DFT results

According to ωB97M-V/C-PCM//B3LYP-D4, the aqueous cleavage of the Si-O bond of SiF2-O in the ring SiF2O(SiH2O)2 (a cluster model of strained SiO2) by water (3 additional explicit water molecules, pure water, associative mechanism) (remark: this method missed its lab check) has a ΔG_PC relative to isolated reactants (T = 25 °C) of 5.6 kJ mol⁻¹.